First-principles data

1. calcium tin oxide (CaSn5O11) (space group Cmcm, No. 63): DFT-r2SCAN ρ 5.74 g/cc, decomposition energy (negative if stable) 109 meV atom⁻¹, cohesive energy Ec 4.87 eV/atom
2. pyrochlore Gd2Ti2O7: DFT-r2SCAN ρ 6.58 g/cc, decomposition energy (negative if stable) -7 meV atom⁻¹, cohesive energy Ec 6.97 eV/atom; vs experiment: density = 6660 kg/m³
3. titanium silicide (Ti3Si2) (space group P4/mbm, No. 127): DFT-r2SCAN ρ 4.38 g/cc, decomposition energy (negative if stable) 13 meV atom⁻¹, cohesive energy Ec 5.47 eV/atom, total DOS at the Fermi energy 0.75 per eV per atom
4. Lu2Si2O7 (space group C2/m): DFT-r2SCAN ρ 6.24 g/cc, decomposition energy (negative if stable) -20 meV atom⁻¹, cohesive energy Ec 6.93 eV/atom; vs experiment: density = 6.23 g/cm³ (thortveitite type, monoclinic)
5. lead tungsten oxide (Pb2WO5) (space group C2/m, No. 12): DFT-r2SCAN ρ 7.98 g/cc, decomposition energy (negative if stable) 5 meV atom⁻¹, cohesive energy Ec 5.35 eV/atom
6. EuGd2S4 (space group I-42d): DFT-r2SCAN ρ 6.43 g/cc, decomposition energy (negative if stable) 23 meV atom⁻¹, cohesive energy Ec 5.53 eV/atom
7. strontium nickel niobium oxide (Sr2NiNbO6) (space group I4/m, No. 87): DFT-r2SCAN ρ 5.86 g/cc, decomposition energy (negative if stable) 4 meV atom⁻¹, cohesive energy Ec 5.84 eV/atom, total DOS at the Fermi energy 0.10 per eV per atom
8. Ca-Ga-Sn compound CaGaSn (space group P63/mmc, No. 194): DFT-r2SCAN ρ 4.95 g/cc, decomposition energy (negative if stable) -20 meV atom⁻¹, cohesive energy Ec 3.31 eV/atom, total DOS at the Fermi energy 0.09 per eV per atom
9. orthorhombic LaYO3 (space group Pnma): DFT-r2SCAN ρ 6.00 g/cc, decomposition energy (negative if stable) 16 meV atom⁻¹, cohesive energy Ec 7.08 eV/atom
10. Ho3WO7 (space group C2221): r²SCAN+U ρ 9.28 g/cc, decomposition energy (negative if stable) 21 meV atom⁻¹
11. magnesium oxide (MgO) (space group Pm-3m, No. 221): DFT-r2SCAN ρ 3.71 g/cc, decomposition energy (negative if stable) 810 meV atom⁻¹, cohesive energy Ec 4.44 eV/atom; vs experiment: MgO (Fm-3m): cohesive energy = 1000 kJ/mol (enthalpy of atomization); MgO (periclase, Fm-3m): density = 3.58 g/cm³ (298 K)
12. HoOF (space group R-3m): DFT-r2SCAN ρ 8.66 g/cc, decomposition energy (negative if stable) -29 meV atom⁻¹; vs experiment: HoOF (phase not stated): density = 8.4 g/cm³